{"formula": "Cd3Zn3Se3TeS2", "sg": "Cm", "xc": "PBE", "remark": "doubtful: it includes the strain energy of another functional's geometry", "enthalpy of mixing ΔH_mix from the R3m end members CdZnSeTe and CdZnSeS [meV per atom]": -1.365}